First-principles data

When the (100) surface of TiSi in Cmmm (10.9 Å film) is calculated with DFT-r2SCAN, the WF is 3.91 eV.